Crystal & Symmetry & Functional & Density [g/cm³] & Energy above competing phases [meV/atom] & Cohesive energy [eV/atom] \\
\hline
In2GeS5 & Imm2 & r2SCAN+rVV10 & 4.27 & 16 & 3.71 \\
rhombohedral VSe & R$\bar{3}$m & r2SCAN+rVV10 & 5.88 & 40 & 4.84 \\